| Crystal | Symmetry | Functional | Refractive index in the long-wavelength limit | High-frequency dielectric constant | Real part of the complex refractive index at 589 nm | Static electronic birefringence | Δn at 589 nm | Photon energy hν at the 1 per micron onset of direct absorption [eV] |
|---|---|---|---|---|---|---|---|---|
| Ba2TeSe2 | I4/mmm, No. 139 | r2SCAN+rVV10 shifted to the HSE06 gap | 2.64 | 6.95 | 2.98 | 0.859 | 1.337 | 2.54 |